First-principles data

SrNiIn4 [Cmcm], (110) slab, d_slab = 4.3 Å by r2SCAN -> calculated electronic band gap 0.0 eV
V5Pt4Ni [P4/mmm], (101) slab, d_slab = 5.3 Å by HSE06 -> calculated electronic band gap 0.0 eV
NbW3S8 [Pm], free-standing 2D crystal, number of layers: 1 by v2-sregTM -> calculated electronic band gap 0.0 eV
Ag2HgGeSe2Te2 [Fmm2] by PBEsol -> calculated electronic band gap 0.0 eV
Mg6AgAl [Fmmm] by HSE06 -> calculated electronic band gap 0.0 eV
BaSrCd4 [F-43m] by rMS-RPBEl -> calculated electronic band gap 0.0 eV
HfZr3S8 [Cm] by rev-vdW-DF2 -> calculated electronic band gap 0.9 eV
Au8Ag3Al2 [Cmmm], (010) surface, 7.5 Å film by HSE12 -> calculated electronic band gap 0.0 eV
CoPS [P2_1/c], (010) slab, d_slab = 8.0 Å by SG4 -> calculated electronic band gap 0.0 eV; vs expt.: bulk CoPS (pyrite-type derivative, tetragonal): band gap = 0.4 eV (298 K)
ZrCo4Ge6 [I-42m], (001) slab, d_slab = 12.8 Å by HISS -> calculated electronic band gap 0.0 eV
Ta3Mo2 [I4/mmm], (110) surface, 4.5 Å film by r²SCAN+SOC -> calculated electronic band gap 0.0 eV
Zr2FeSi2 [C2/m], (010) slab, d_slab = 7.7 Å by PBEsol -> calculated electronic band gap 0.0 eV
ScTiAg4 [P4/mmm], (110) slab, d_slab = 9.7 Å by PBEsol+DMFT -> calculated electronic band gap 0.0 eV
YScCSe [R3m], (11-20) slab, d_slab = 5.4 Å by GW (G0W0@r²SCAN) -> calculated electronic band gap 1.6 eV
PdSe6I2 [P-1], free-standing 2D crystal, number of layers: 1 by HSE03 -> calculated electronic band gap 2.0 eV
W2RuIr4Cu [P3m1], (11-20) slab, d_slab = 4.1 Å by r²SCAN+SOC -> calculated electronic band gap 0.0 eV
Ag4TeO5 [I4/m] by HSE06 -> calculated electronic band gap 0.9 eV
AgGaS2 [I4/mcm] by HSE06 -> calculated electronic band gap 1.0 eV; vs expt.: AgGaS2 (chalcopyrite, I-42d): band gap = 2.76 eV
GaAlSSe2 [Cc], (010) slab, d_slab = 5.7 Å by HSE06 -> calculated electronic band gap 2.7 eV
Sr2ScZrO6 [P21/c] by HISS -> calculated electronic band gap 0.0 eV
YAu2 [I4/mmm], (001) slab, d_slab = 8.9 Å by PBEsol -> calculated electronic band gap 0.0 eV
Y2NiZnO6 [R-3], (11-20) slab, d_slab = 10.9 Å by HSE06 -> calculated electronic band gap 2.1 eV
MgZrO3 [R-3], (0001) surface, 9.4 Å film by r2SCAN -> calculated electronic band gap 4.8 eV
Rh5Cu [P4/mmm], (110) slab, d_slab = 5.7 Å by r²SCAN+rVV10+SOC -> calculated electronic band gap 0.0 eV
BeCd3Se4 [P-43m] by DD-r²SCANH -> calculated electronic band gap 2.3 eV
CdS [Pmmn], (010) slab, d_slab = 19.1 Å by HSE06 -> calculated electronic band gap 2.4 eV; vs expt.: bulk CdS (greenockite, P63mc): band gap = 2.4 eV
SnZnSSe [P3m1] by HISS -> calculated electronic band gap 1.6 eV
GaP [R-3m], (0001) slab, d_slab = 6.4 Å by HSE06 -> calculated electronic band gap 2.6 eV; vs expt.: bulk GaP (phase not stated): band gap = 2.25 eV (298 K, from conductivity slope or optical absorption edge, not stated which)
MnNiSn [P63/mmc] by LDA -> calculated electronic band gap 0.0 eV
Cs2NbSeCl5 [I4mm], (100) slab, d_slab = 14.6 Å by PBEsol -> calculated electronic band gap 1.6 eV
Ta2SnO6 [C2/m], (010) slab, d_slab = 3.8 Å by HISS -> calculated electronic band gap 3.4 eV
KNbO3 [R-3] by HSE06 -> calculated electronic band gap 5.5 eV